Calculated properties

Q: What does r2SCAN give for diffusion of Cl along the Cu(111)–α-Al2O3(0001) coincidence boundary, Al2O3 being Al-terminated (matched at 13:4 surface cells, rotated by 13.9°, Al2O3 strained by -4.2% and -4.2%) (remark: this method missed its lab check; an idealized interface; the cell's two interfaces act on each other across the thin layer)?
A: The Em(Cl_Cu–V_Cu) along [-101] is 1.69 eV and the Em(Cl_Cu–V_Cu) along [1-21] is 1.69 eV.